1. OH-terminated α-cristobalite SiO2(101) with 4.9 single Si-OH groups per nm², band of the Si-O stretch of O bonded to Hf and Si (mixed with the Hf-O stretch of O bonded to Hf and Si; one mode per cell) at the reacting site before the step O-HfCl3* + H2Se → O-HfCl2(SeH)* + HCl (earlier: HfCl4 binds at O-H and loses Cl as HCl), 1.6 nm² cell: PBEsol (remark: not checked against measurements) I_IR per cell (E ⊥ surface) 330 km/mol